Calculated properties

Task: estimate the HSE result for CsRbSnI2Br4 in I-4m2 (remark: doubtful: it includes the strain energy of another functional's geometry).
Answer: alloy formation enthalpy from the F-43m parent compounds CsRbSnI<sub>6</sub> and CsRbSnBr<sub>6</sub> 5.001 meV/atom